DFT results

Task: estimate the r2SCAN ΔSCF on r2SCAN+rVV10 geometries result for a surface Al atom (bonded to 3 O, and to O of the adsorbate; 0.5 Å above the adsorbate-free surface's top heavy atom) beside reacted EtCOOH (split into C3H5O2 (on Al) and H (on O)) on clean α-Al₂O₃(0001) (surface coverage 0.73 nm⁻²) (remark: other products may be lower).
Answer: Al 2p3/2 relative binding energy (substrate line set to zero) 0.07 eV, Al 2p3/2 BE shift from the substrate line (initial-state part only) -0.37 eV and final-state term of ΔEB(Al 2p3/2) relative to the substrate peak 0.44 eV